Simulation summary

According to RPBE, Sb diffusion along the (11-21)[1-100] symmetric tilt grain boundary in hcp Ru (remark: the same calculation in r2SCAN missed its lab check) has an energy of substitutional Sb relative to the lowest-energy Sb configuration there of 0.00 eV and an energy of the Sb_Ru–v_Ru pair above the most favourable Sb configuration there of 1.15 eV.